Computed values

DFT (PBEsol) run on NbAl (space group Cmme) (remark: doubtful: it relaxed to a cell whose proportions differ from the given one's by over 8%) finished: V/N = 16.7 Å^3/atom
DFT (PBE) run on cubic spinel CdIn2O4 finished: lowest zone-center optical phonon frequency (negative if imaginary) = 83.10 1/cm